Calculated properties

Zr(HF)(HNO3)15(XeF2)12(NO3)Xe3F7 (Cm) by r2SCAN+D4 (remark: the magnetic order is undecided) => net magnetic moment μ 0.03 Bohr magnetons per atom
Th5Pr3As8 (R-3m, #166), interstitial N atom (N_i) by r2SCAN+rVV10 (remark: 4f moments left out) => change in cell volume induced by one extra nitrogen atom 7.7 Å3, N-induced change in net cell magnetic moment (one atom added) 0.00 μ_B
FeZr26P27 (Fm-3m, #225) by GGA-PBEsol => shear modulus G 80 GPa, E 202 GPa
stannite Cu2HgSnSe4 (I-42m), (112) surface by r2SCAN meta-GGA => specific surface energy 0.38 J m⁻²
HoSBr (Pmmn, #59) by HSE06 hybrid DFT (remark: 4f levels left out) => calculated minimum direct band gap 3.77 eV, calculated E_g (with SOC) 3.69 eV
Lu17PtAl6O36 (P1) by r2SCAN meta-GGA => enthalpy of formation -3.54 eV atom⁻¹
CdPt2 (Fd-3m, #227) by r2SCAN+rVV10 => shear modulus G 38 GPa, E 107 GPa
Pt6La2Si (R-3m, #166) by r2SCAN meta-GGA => ρ 14.41 g/cm³, energy above the convex hull of competing phases 158 meV per atom, cohesive energy per atom 6.14 eV atom⁻¹, density of states at the Fermi level 0.52 per eV per atom
Ba5Nb2O10 (Cmc21) by HSE06 hybrid DFT => atomic volume 17.2 Å³ per atom
LaTaON2 (P1) by r2SCAN meta-GGA => ρ 9.08 g/cm³, energy above the convex hull of competing phases -75 meV per atom, cohesive energy per atom 7.11 eV atom⁻¹
Zr3Ni2Zn9 (Immm) by r2SCAN meta-GGA => mean formation energy of a set of vacancies 1.25 eV
Mo2W3Nb2 (R-3m, #166), (10-17) surface plane by r2SCAN meta-GGA => specific surface energy 3.09 J m⁻²
Ni3Ge2O9H4 (P31m, #157) by r2SCAN+U+rVV10 => calculated E_gap 1.98 eV
Al2Mo3Nb3 (R32, #155) by r2SCAN meta-GGA => elongation of the equilibrium crystal shape 1, flatness of the Wulff polyhedron 1, average surface energy of the equilibrium crystal shape 2.55 J m⁻², 5 nm particle formation energy 0.061 eV atom⁻¹, sphericity of the Wulff shape 0.98
Na3ZrNbSi3O12 (Cc), (10-1) surface by r2SCAN+rVV10 => specific surface energy 1.20 J m⁻²
AlCuNi6 (P4/mmm, #123), (001) surface plane by r2SCAN meta-GGA => specific surface energy 2.32 J m⁻²
Ag2KSbS4 (I-42m, #121) by DD-r2SCANH with spin-orbit coupling => smallest vertical gap relative to the band gap E_g, both from DD-r2SCANH 0.82 eV
In3Co2Ti3 (P-62m, #189) by r2SCAN meta-GGA => shear modulus G 73 GPa, E 183 GPa
In2AgAsSe2 (I-4m2, #119) by r2SCAN+rVV10 => atomic volume 27.8 Å³ per atom
Ge2TeSe (R-3m) by QSGW with the vertex => fundamental gap from vertex-corrected quasiparticle self-consistent GW 0.56 eV, E_g^dir (QSGW + vertex) 0.58 eV
Ag2SiSe3 (P21/c), (10-1) surface by r2SCAN meta-GGA => specific surface energy 0.25 J m⁻²
WC-type vanadium nitride by GGA-PBEsol => bulk modulus B 364 GPa [experimental value: VN (B1, Fm-3m): bulk modulus 268 GPa (film on MgO substrate, may not reflect bulk value)]
delta-dinickel silicide, no spin by r2SCAN meta-GGA => ρ 7.56 g/cm³, cohesive energy per atom 5.19 eV atom⁻¹, density of states at the Fermi level 0.471 per eV per atom [experimental value: Ni2Si (orthorhombic, Pnma): density 7.23 g/cm³]
V6GeSi (Pm-3), (100) surface by GGA-PBEsol => specific surface energy 2.64 J m⁻²